Simulation summary

compound; space group; case; method; remark; result
ordered PbS0.25Te0.75; C2/m, no. 12; under uniaxial strain of +1.5% in the [010] direction; DFT-HSE06; -; theoretical band gap 1.1 eV
ordered Sn0.5Si0.5C3; P3m1, no. 156; -; DFT-HSE06; -; bulk modulus 219 GPa
GaIr2Zr; P4/mmm, no. 123; -; DFT-r2SCAN; -; "density 14.33 g/cm³; mean distance to the nearest neighbour 2.762 Å; lattice constant a 4.189 Å; lattice constant c 3.603 Å; mean distance from the Ga site to its 12 nearest neighbours 2.829 Å"
HfTeS4; C2/m; -; GLLB-SC; -; electron effective mass 0.40 m_e
ZnPt2Sc; I4/mmm, no. 139; -; vdW-DF3-opt1; -; formation energy -1.0 eV/atom
W3Ru; Immm; -; DFT-r2SCAN; -; formation energy 0.2 eV/atom
In3B2P3As2; Imm2; -; DFT-r2SCAN; -; "density 4.957 g/cm³; mean distance to the nearest neighbour 2.298 Å; lattice constant a 3.765 Å; lattice constant b 3.767 Å; lattice constant c 28.75 Å; mean distance from the B site to its 4 nearest neighbours 2.170 Å"
Cd2BaF6; Immm, no. 71; -; DFT-PBEsol; -; elastic Debye temperature 234.9 K
B19 PdTi; Pmma, no. 51; +2.25% shear deformation between [001] and [100]; DFT (LDA); -; "density of states within about 0.2 eV of the Fermi level 1.192 states/eV per atom; mean Fermi velocity 2.910 10⁵ m/s"
SnThLi2Se4; P2/m, no. 10; ε_biax = -2% in the (001) plane; DFT-r2SCAN; doubtful; static dielectric constant 42
Al6RuNiRh4; I4/mmm, no. 139; -; DFT-r2SCAN; -; theoretical band gap 0.0 eV
n = 2 Ruddlesden–Popper Ti2Sr3O7; -; ε_biax = -1.6% in the (001) plane; DFT-PBEsol; without LO-TO splitting; highest zone-center phonon 666 cm-1